| formula | system | method | remark | result |
|---|---|---|---|---|
| SiO2 (amorphous, surface OH: 4.1 nm⁻²) | band of the Si-O stretch of OH bonded to Si (the higher in wavenumber of 2 such; 2 modes per cell) at the reacting site before the step O-H* + O-Hf(C5H5)(NMe2)2* → (O)2Hf(C5H5)(NMe2)* + HNMe2 (earlier: HfCp(NMe2)3 binds at O-H and loses NMe2 as HNMe2), supercell cross-section 1.5 nm² | rev-vdW-DF2 | such values missed their lab check in r2SCAN+rVV10; one small patch, and a learned potential made the glass | harmonic wavenumber (intensity-weighted mean) 974 cm-1 |
| InGaZnO4 (amorphous, surface OH: 6.9 nm⁻²) | band of the rock of CH3 bonded to Al (the higher in wavenumber of 2 such; 2 modes per cell) at the reacting site after the step O-H* + AlMe3 → O-AlMe2* + CH4, supercell cross-section 1.2 nm² | r2SCAN+rVV10 | such values missed their lab check in r2SCAN+rVV10; one small patch, and a learned potential made the glass; the product may have lower forms | harmonic wavenumber (intensity-weighted mean) 702 cm-1 |
| β-Si3N4(0001) with 6.0 NH2/nm² and 6.0 NH/nm² | band of the symmetric N-C stretch of CH3 bonded to N (3 modes per cell) at the reacting site after the step N-H* + Hf(NMe2)4 → N-Hf(NMe2)3* + HNMe2, supercell cross-section 1.5 nm² | DFT (PBEsol) | such values missed their lab check in r2SCAN+rVV10; the product may have lower forms | harmonic wavenumber (intensity-weighted mean) 966 cm-1 |
| (110)-oriented silicon with hydrogen surface termination outside the reaction site | band of the Ge-Cl stretch of Cl bonded to Ge (one mode per cell) at the reacting site after the step SiH2Cl2(g) → SiH2Cl* + Cl* (at two bonded surface atoms (bare Ge and bare Ge)), supercell cross-section 1.3 nm² | r2SCAN+rVV10 | the product may have lower forms; less sure, as it couples to atoms that were held | harmonic wavenumber 367 cm-1; harmonic wavenumber with D in place of H 362 cm-1 |